Simulation summary

BaMg3 in P63/mmc, (0001) surface, 8.0 Å film by GGA-PBEsol -> density of states within about 0.2 eV of the Fermi level 1.102 states/eV per atom
Ta3Mo5 in I4/mmm, (100) surface, 6.7 Å film by HSE -> density of states within about 0.2 eV of the Fermi level 0.878 states/eV per atom
monoclinic La3Co2Ge4 in C2/m, (0 1 0) surface, 6.2 Å thick by HSE -> density of states within about 0.2 eV of the Fermi level 0.484 states/eV per atom
In2AsSb in P4/nmm, (100) surface, 8.5 Å film by HSE (remark: doubtful) -> density of states within about 0.2 eV of the Fermi level 0.302 states/eV per atom
orthorhombic BaAuGa2 in Cmcm, (0 0 1) surface, 7.2 Å thick by r²SCAN+SOC -> density of states within about 0.2 eV of the Fermi level 0.468 states/eV per atom
tetragonal ThRh2B2C in I4/mmm, (1 0 0) surface, 5.8 Å thick by HSE -> density of states within about 0.2 eV of the Fermi level 0.341 states/eV per atom
Hf2ZrC3 in I4/mmm, (110) surface, 6.9 Å film by vdW-DF3-opt2 -> density of states within about 0.2 eV of the Fermi level 0.178 states/eV per atom
rhombohedral Co2ZnSn4 in R-3m by r²SCAN -> density of states within about 0.2 eV of the Fermi level 0.463 states/eV per atom
karelianite (V2O3), (10-11) surface, 7.9 Å thick by TM -> density of states within about 0.2 eV of the Fermi level 0.323 states/eV per atom, spin polarisation near the Fermi level 37.81 %, largest spin moment on one atom 2.018 μB
trigonal AgAuCuSn in P3m1 by rev-vdW-DF2 -> density of states within about 0.2 eV of the Fermi level 0.379 states/eV per atom, mean Fermi velocity 9.285 10⁵ m/s
tetragonal Cr4Ga in I4/m, (1 0 1) surface, 7.9 Å thick by r²SCAN -> density of states within about 0.2 eV of the Fermi level 0.681 states/eV per atom
tetragonal PtNi2CuAl2 in P4mm, (1 1 0) surface, 8.2 Å thick by r²SCAN -> density of states within about 0.2 eV of the Fermi level 0.507 states/eV per atom